r2SCAN+rVV10 run on Ta5W4 (I4/mmm), (3 1 0) facet finished: vacuum work function = 4.07 eV
PBEsol run on orthorhombic molybdenum digermanide finished: average surface energy γ_avg of the Wulff particle = 1.92 J m-2, proportion of the equilibrium particle surface occupied by the dominant facet type = 26 %, Wulff shape flatness = 1.08, elongation of the crystal's equilibrium form = 1.06, sphericity of the equilibrium crystal shape = 0.96, nanoparticle formation energy (size 5 nm) = -0.015 eV atom⁻¹
r2SCAN run on Ba4NiRe2O12 (R3m) finished: V/N = 14.2 Å³/atom
HSE06+D3 run on Cu2CdSnSeS3 (Cm) finished: V/N = 21.3 Å³/atom
r2SCAN run on Nd2NiRuO6 (P2_1/c) finished: elastic shear modulus = 68 GPa, Young's modulus E = 182 GPa
r2SCAN run on CaCd3O4 (Cmmm) finished: density = 6.96 g/cm³, decomposition energy (negative if stable) = 3 meV/atom, E_coh = 3.83 eV atom⁻¹
r2SCAN+rVV10 run on Y3GaS2 (Cmcm), neutral Y vacancy, Y-rich finished: energy of formation = 1.45 eV
r2SCAN run on Mo3B2 (P4/mbm), (2 1 1) facet finished: surface energy per unit area = 2.85 J m-2
the study of a defect (r2SCAN, against HSE06's band edges) run on ordered LiTa0.125Nb0.875O3 (R3), substitutional yttrium impurity at the tantalum site finished: defect formation energy for a midgap Fermi level, minimized over the allowed atomic chemical potentials = 1.98 eV
r2SCAN (on a learned potential's structures, which DFT didn't relax again where its forces were small, with any size correction from that potential's own relaxations) run on Gd2NCl3 (P-1), ion: Cu, by: interstitial, directions: 1 finished: diffusion barrier of interstitial copper along the most favourable path = 0.326 eV
r2SCAN run on Ta2Ge (Pnma) finished: mean formation energy of a set of vacancies = 1.99 eV
r2SCAN run on Na2Ti2As2O (I4/mmm) finished: elongation of the crystal's equilibrium form = 1, Wulff shape flatness = 3, proportion of the equilibrium particle surface occupied by the dominant facet type = 60 %, average surface energy γ_avg of the Wulff particle = 0.544 J m-2, nanoparticle formation energy (size 5 nm) = -1.341 eV atom⁻¹, sphericity of the equilibrium crystal shape = 0.76